DFT results

tetragonal LuAgTe$_2$ (100) (space group P$\bar{4}$2$_1$m, No. 113), slab thickness = 3.4 Å by r2SCAN+SOC => electron affinity 4.1 eV
trigonal NbWV$_2$S$_8$ (space group P3m1, No. 156), Nb-site Ta, sublattice concentration 1/4 by HSE06+D3(BJ) (remark: doubtful: the run may have ended in a false, metastable or unconverged electronic or spin state) => density of states within about 0.4 eV of the Fermi level 0.108 states/eV per atom, spin polarisation near the Fermi level -16.19 %, net spin moment of the cell 9.856 μB
stibnite Sb$_2$S$_3$ (space group Pnma, No. 62), 2D sheet, 1L by r2SCAN+D3(BJ) => calculated band gap 1.6 eV; vs expt.: bulk Sb2S3 (Pnma): band gap = 1.62 eV
orthorhombic TiPdSi (space group Pnma, No. 62), Pd-site Zn, sublattice concentration 1/16 by r2SCAN+D3(BJ)+SOC => calculated gap between filled and empty levels 0.000 eV
Ga4BP4Sb, (11-20) film, about 8 Å thick (on the ordered crystal's own axes), with As for the outermost P by HISS => calculated smallest direct gap 1.371 eV
hexagonal Co$_2$Al$_5$ (space group P6$_3$/mmc, No. 194), Co-site Ni (6-fold site), sublattice concentration 1/8 by GGA-PBEsol => density of states within about 0.4 eV of the Fermi level 0.280 states/eV per atom
ZrTe2 (space group P63mc), sheet, 1 layer by r2SCAN+D3(BJ) => cleavage energy 0.3 J/m2
6R-TaSe$_2$, Se-site Te (site 1 of 4), sublattice concentration 1/16 by r2SCAN+D3(BJ) (remark: doubtful: the cells may differ in a second way, such as a distortion that only some of them made, so their differences needn't come from the stated change) => substitution energy 0.8 eV
orthorhombic HfCoGe (001) (space group Pnma, No. 62), slab thickness = 14.2 Å by HISS => work function 3.6 eV
WMoSe2Te2 (space group Cm), sheet, 3 layers by optB88-vdW => calculated smallest direct gap 1.040 eV
tetragonal CsKNa$_2$Te$_2$ (space group P4mm, No. 99), Te-site Br (site 2 of 2), sublattice concentration 1/8 by HSE (remark: doubtful: it includes the strain energy of another functional's geometry) => substitution energy 0.6 eV
tetragonal MgGa$_2$Al$_2$ (100) (space group I4/mmm, No. 139), slab thickness = 10.3 Å by PBEsol+D3(BJ) => work function 4.3 eV
tetragonal Pt$_3$Cu (110) (space group P4/mmm, No. 123), slab thickness = 7.7 Å by HSE => density of states within about 0.2 eV of the Fermi level 0.608 states/eV per atom
SrAgIn (space group P31m), Pd substituting for Ag (next to 3 In and 6 Sr), 1 in 9 by r2SCAN+SOC (remark: doubtful: it includes the strain energy of another functional's geometry) => substitution energy -0.8 eV
Ba2GaSe (space group Cmcm) by vdW-DF-cx => density of states within about 0.2 eV of the Fermi level 0.641 states/eV per atom
monoclinic Sr$_2$RuZnO$_6$ (space group C2/m, No. 12), Zn-site Hg, sublattice concentration 1/4 by r²SCAN => lattice constant a 9.686 Å, lattice constant b 5.597 Å, lattice constant c 5.696 Å, mean distance from the doped site to its 6 nearest neighbours 2.220 Å, change in volume per atom 3.046 %
BiAlO3 (space group Pcca), (001) surface, 9.8 Å film by GW (G0W0 from r2SCAN) => calculated band gap 3.6 eV
Fe3Pt2Pd2Ni3 (space group P4mm), Co substituting for Ni (next to 4 Fe, 4 Ni and 4 Pt), 6.67% Co by GGA-PBEsol => lattice constant a 2.648 Å, lattice constant c 17.98 Å, mean distance from the doped site to its 12 nearest neighbours 2.582 Å, change in volume per atom 0.043 %
trigonal Nb$_2$Sn$_2$S$_7$Se (space group P3m1, No. 156) by LDA => density of states within about 0.4 eV of the Fermi level 0.341 states/eV per atom
Sr2Pt2InSn3 (space group Cm), (010) surface, 11.1 Å film by r2SCAN+SOC => density of states within about 0.2 eV of the Fermi level 0.414 states/eV per atom
TiV2Ir (space group F-43m) by MS-B86bl => calculated band gap 0.0 eV
cubic Fe$_2$Pt (space group Fd$\bar{3}$m, No. 227), neutral Fe vacancy, in the platinum-rich limit, using a cell of 24 atoms by r²SCAN => defect formation energy 0.6 eV
monoclinic ordered Zn$_{0.5}$Hg$_{0.5}$Se (space group Cm, No. 8) by vdW-DF2 => transverse speed of sound in a polycrystal 1.529 km/s, elastic Debye temperature 165.0 K
hexagonal VCu$_2$ (space group P6/mmm, No. 191) by MACE-MPA-0 (machine-learned potential) => volume 12 Å³/atom